First-principles data

crystal; system; theory; remark; infrared band strength per cell for out-of-plane polarisation [km/mol]
amorphous SiO2 with 4.1 OH/nm²; band of the symmetric Mo-Cl stretch of Cl bonded to Mo (one mode per cell) at the reacting site after the step O-H* + O-MoOCl3* → (O)2MoOCl2* + HCl (earlier: MoOCl4 binds at O-H and loses Cl as HCl), 1.5 nm² supercell; r²SCAN+rVV10; "not checked against measurements; one small patch, and a learned potential made the glass; the product may have lower forms; less sure, as it couples to atoms that were held"; 0.3
β-Si3N4(0001) with 6.0 NH2/nm² and 6.0 NH/nm²; "band of the bend of NH bonded to two Si (mixed with the antisymmetric Si-N stretch of NH bonded to two Si; the lower in wavenumber of 2 such; one mode per cell) at the reacting site after the step Ru(chd)(CO)3 → Ru(chd)(CO)2* + CO (chd = 1,3-cyclohexadiene), 1.5 nm² supercell"; rev-vdW-DF2; "not checked against measurements; the product may have lower forms"; 11